{"formula": "Li4Br3Cl", "sg": "Pm-3m", "case": "sulfur dopant on a bromine site, on 1 of 12 sublattice sites", "xc": "TPSS", "net μ_spin per cell [Bohr magnetons]": 1, "max. atomic spin moment m_s [Bohr magnetons]": 0.544}
{"formula": "Bi3Sb", "sg": "Fm-3m", "xc": "PET-OMat-S (machine-learned potential)", "enthalpy of formation [eV per atom]": 0.2}